DFT results

Compound & System & Method & Remark & Solution energy (taking up bixbyite Dy2O3 and giving off rutile TiO2) [eV per Dy] & Change in the vacuum level difference across the slab relative to the undoped slab (surface closer to the dopants minus surface farther away) [eV] \\
\hline
a free-standing (101) film of 6 cation layers cut from anatase (I41/amd) TiO2 & 2×1 cell, bare, doped with 2 Dy for Ti and 1 O vacancy per 39 Å² cell, dopants in the second cation layer & PBEsol on r²SCAN+rVV10 geometries & not checked against measurements & 0.829 & -0.42 \\